gas-phase reaction AlMe2(StBu) → AlMe2(SH) + Me2C=CH2; transition-state theory on PBE0-D3(BJ) (remark: not checked against measurements); log10 of the high-pressure rate constant in s⁻¹ (200 °C) -9.9; log10 of the high-pressure rate constant in s⁻¹ (300 °C) -5.6; log10 of the high-pressure rate constant in s⁻¹ (400 °C) -2.7
ZrSi₂/Cl/ZrSi₂ stack ((001)-oriented C49 leads, 7.3 Cl atoms/nm²), bottom-to-top order, close-packed directions parallel; DFT (PBEsol) (remark: the same calculation in r2SCAN missed its lab check; an idealized interface; the parted faces rebuild; a lower structure may exist); work of separation (at the weakest cut) 0.46 J/m²
NiCp2 adsorbed on bare Mo(110), molecular adsorption, coverage 0.89 nm⁻²; r2SCAN+rVV10 (remark: partly dissociated, with a bond stretched by over 18%; at best metastable, as a reacted form is lower in r2SCAN+rVV10); net Bader charge on the adsorbate -1.76 e; work function change on adsorption -1.13 eV; magnitude of the adsorbate's Hirshfeld spin moment 0.00 μB
a-In–Ga–Zn–O with cation ratio In:Ga:Zn = 2:1:1, Zn atom (bonded to 3 O; 2.84 Å from the defect) at interstitial H (charge +1; as a hydroxyl; nearest metals In at 2.6 Å, In at 2.7 Å, In at 2.7 Å, Zn at 2.8 Å and Ga at 3.2 Å); r2SCAN meta-GGA (remark: not checked against measurements; a learned potential made the glass; without the cell's charged background, about 0.2 eV higher per unit of positive charge; with the core hole its sign may differ); initial-state Zn 1s binding-energy shift (relative to its element's mean in the defect-free film) 0.65 eV; initial-state Zn 1s binding-energy shift (relative to the same atom without the defect) 0.22 eV
GaAl7N8 (Cm), H on N's site, an ordered alloy, on the 4b site with 3 Al + 1 Ga neighbours at a mean 1.90 Å; DD-RSH-CAM; distance from the H atom to its nearest neighbour, Al (charge -2) 1.73 Å; displacement of the H atom from the lattice site (charge -2) 1.19 Å
Cu₂O(100) model of the Cu native oxide, with 5.6 bridging OH sites per nm², reaction O-H* + Hf(NEtMe)4 → O-Hf(NEtMe)3* + HNEtMe (Hf(NEtMe)4 = tetrakis(ethylmethylamido)hafnium), surface cell area 1.43 nm², p = 10 Pa; transition-state theory on optB88-vdW//r2SCAN+rVV10 (remark: r2SCAN+rVV10 missed its lab check on sticking probabilities; an upper limit; no saddle was found); log10 of the reaction probability per collision (250 °C) 0.0
(Al, Ta)-codoped t-Hf₀.₅Zr₀.₅O₂ (P42/nmc) with dopants on 6.25% and 6.25% of cation sites, respectively, epitaxial constraint: polar phase (001), biaxial strain +2%, orientation of lowest energy for this phase, 1 SQS, Hf₁₄Zr₁₄Al₂Ta₂O₆₄; r2SCAN+rVV10 (remark: this method missed its lab check; the tetragonal cell is distorted, and is tetragonal only on average); mean static permittivity (at fixed strain) 27.7; static permittivity normal to the film (at fixed strain, with its fourfold axis in the film's plane) 32.4; lowest principal static permittivity (at fixed strain) 17.5; middle principal static permittivity (at fixed strain) 28.2; highest principal static permittivity (at fixed strain) 37.5
amorphous GaF3, reaction Ga* + 3 F* + Sn(acac)2(g) → Ga vacancy + GaF2(acac)(g) + SnF(acac)(g) at a top Ga atom (originally bonded to 5 F), 1.39 nm² cell; RPBE//r2SCAN+rVV10 (remark: r2SCAN+rVV10 missed its lab check on which materials etch; one site of one small amorphous model); overall reaction energy per atom removed 0.39 eV
AlMe3 adsorbed on Si(111), with one OH on each top Si atom, molecular adsorption, coverage 0.87 nm⁻²; r2SCAN+rVV10 (remark: an idealized termination); deformation energy of the surface 0.39 eV; deformation energy of the adsorbate 0.33 eV; interaction energy of the deformed adsorbate and surface -1.89 eV; nonlocal dispersion term of the adsorption energy -0.33 eV
gas-phase dissociative electron attachment e⁻ + BCl2(NMe2) → BCl(NMe2) + Cl⁻; CCSD(T)//ωB97X-D3(BJ) (remark: not checked against measurements); thermochemical threshold energy at 0 K 1.60 eV
β-trisilicon tetranitride (P6₃/m), V(Si)–Oᵢ pair, charge state -3, total spin 1/2, point group approx. Cs; PBEsol on HSE06 geometries; net spin on all the N atoms 0.44 electrons; net spin on all the O atoms 0.51 electrons; net spin on all the Si atoms 0.06 electrons
IGZO (R3m), P(Ga) defect, ordered cell, defect charge +2, defect density 1e20 cm⁻³, scattering by free carriers not included; r2SCAN + T-matrix and Boltzmann transport (remark: this method missed its lab check on dopants that give free carriers; the real, disordered material conducts heat much less well); mean phonon-defect scattering rate from the mass change alone (0.5 THz) 0.0017 ns⁻¹; mean phonon-defect scattering rate from the mass change alone (1 THz) 0.026 ns⁻¹; mean phonon-defect scattering rate from the mass change alone (1.5 THz) 0.13 ns⁻¹; mean phonon-defect scattering rate from the mass change alone (2 THz) 0.38 ns⁻¹; mean phonon-defect scattering rate from the mass change alone (3 THz) 0.69 ns⁻¹; mean phonon-defect scattering rate from the mass change alone (4 THz) 2.5 ns⁻¹
chlorinated (-111) surface of monoclinic HfO₂ with terminal and bridging Cl coverages of 2.3 and 6.9 nm⁻², respectively, reaction Cl* + MoOCl4 → MoOCl5* (bound by one of its O in the place of that Cl), surface cell area 1.31 nm², p = 10 Pa; transition-state theory on r2SCAN+rVV10 (remark: this method missed its lab check on sticking probabilities; includes the strain of a crowded layer); Arrhenius activation energy of the reaction from the adsorbed state (250 °C) 0.89 eV; log10 of the prefactor of the reaction from the adsorbed state in s⁻¹ (250 °C) 11.4; log10 of the rate constant of the reaction from the adsorbed state in s⁻¹ (250 °C) 2.8; log10 of the reverse rate constant in s⁻¹ (250 °C) 9.0; log10 of the forward rate per site in s⁻¹, ignoring the reverse reaction (250 °C) -5.0
a-In–Ga–Zn–O with cation ratio In:Ga:Zn = 1:3:2, In atom (bonded to 5 O; 2.48 Å from the defect) at an O vacancy (charge 0; the missing O was bonded to 2 In, 1 Ga and 1 Zn; nearest metals In at 1.4 Å, Ga at 1.6 Å, In at 2.5 Å, Zn at 2.6 Å and Ga at 3.7 Å); LAK on r2SCAN geometries (remark: such values missed their lab check, which had only other elements; a learned potential made the glass); quadrupole coupling C_Q of ¹¹⁵In 402 MHz
Sn3 Sr1 (R-3m), after r2SCAN structural relaxation; r2SCAN + Boltzmann transport with a constant mean free path (remark: not checked against measurements); transverse orbital magnetoresistance Δρ/ρ (averaged over three axes, with field times mean free path at 100 T nm) 4.6 %; transverse orbital magnetoresistance Δρ/ρ (averaged over three axes, with field times mean free path at 1000 T nm) 78 %; longitudinal orbital magnetoresistance Δρ/ρ (averaged over three axes, with field times mean free path at 100 T nm) 2.3 %; longitudinal orbital magnetoresistance Δρ/ρ (averaged over three axes, with field times mean free path at 1000 T nm) 32 %
isolated neutral Rb–Au diatomic system, lowest state found, V(r)/(Z_1Z_2e²/4πε_0r); scalar-relativistic r2SCAN (remark: not checked against measurements); screening function (2.4 Å apart) -0.000109
Cu2 Ge1 Te4 Zn1 (I-42m), after r2SCAN structural relaxation; r2SCAN meta-GGA (remark: without dispersion, so weakly bound layers or chains may lie too far apart; its Fermi surface is small, so slight doping could change this greatly; it has a gap, or nearly one, in some functional, so may be no metal); product ρλ of resistivity and mean free path (constant mean free path, along a) 551 ×10⁻¹⁶ Ω m²; product ρλ of resistivity and mean free path (constant mean free path, along c) 574 ×10⁻¹⁶ Ω m²; product ρλ of resistivity and mean free path (constant mean free path, from the conductivity's mean over directions) 559 ×10⁻¹⁶ Ω m²
gas-phase reaction CrI → Cr + I; r2SCAN-D4//PBE0-D3(BJ); bond dissociation enthalpy at 298 K 248.7 kJ/mol
gas-phase dissociative electron attachment e⁻ + ZrCpCl3 → ZrCpCl2 + Cl⁻; PBE0-D3(BJ)//ωB97X-D3(BJ) (remark: not checked against measurements); thermochemical threshold energy at 0 K 1.16 eV
layered hexagonal (held flat) GaN with Mg on 4.17% of the cation sites and Ti on 4.17% of the cation sites, stress-free, one quasi-random Ga44Mg2Ti2N48 cell; r2SCAN+rVV10; volume per cation site 22.22 Å³; c/a ratio 1.405
o-phase Hf₀.₅Zr₀.₅O₂ MIM stack (TiN(111) electrodes, O excess of 5.6 atoms nm⁻²), O atom (bonded to 2 Zr at 2.08 to 2.28 Å and 2 Hf at 2.16 to 2.21 Å; 2.4 Å from the defect's centre; 4.1 Å into the orthorhombic Hf0.5Zr0.5O2 from the electrode's outer plane that the polarization points away from) at an O vacancy (3.8 Å into the orthorhombic Hf0.5Zr0.5O2 from the electrode's outer plane that the polarization points away from) in a stack; r2SCAN meta-GGA (remark: one small model of the interface; the oxide has a head-to-head domain wall); Bader charge of O (ground state) -1.39 e; gain of electrons on the atom with a core hole (in the bands within about 1 eV of the Fermi level) 0.00
substitutional Si at a lattice site 4.6 Å below the stepped Ir(211) surface; RPBE on rescaled rev-vdW-DF2 geometries (remark: the same calculation in rev-vdW-DF2 missed its lab check on pure metals); substitution energy (Si taken from solid Si, Ir returned to solid Ir) -0.24 eV
Ge–H bond-breaking reaction of GeF₃-H with HF in water, associative pathway, 3 additional explicit waters, etchant concentration 1 mol/L; LC-ωPBE-D3(BJ)/SMD//B3LYP-D4 (remark: this method missed its lab check; the change with temperature is unreliable; ωB97M-V's barriers for Ge and SiGe are far above those from measured etch rates); log10 of the Eyring rate per bond in s⁻¹ (80 °C, 1 mol/L of etchant) -1.7
aqueous [Ru(NH2OH)(H2O)5]²⁺, octahedral, singlet, ligand bound by 1 amine N, protonated at O on N; ligand, in any protonation state: hydroxylamine; B3LYP-D4/C-PCM with no outer waters; highest harmonic wavenumber 3809 cm-1